r2SCAN+rVV10 with HSE06 band edges predicts that cubic iron(100) deposited on α-NdB3O6(10-1) (remark: this method failed a lab check: a barrier's change between two metals on one substrate; 4f levels left out) has a φBn of 2.91 eV and a φBp of 4.53 eV.
r2SCAN+rVV10 with HSE06 band edges predicts that ML phosphorene/tantalum diselenide (remark: this method failed a lab check: a barrier's change between two contacts, against spectra) has a φBn of 1.30 eV and a φBp of 0.216 eV.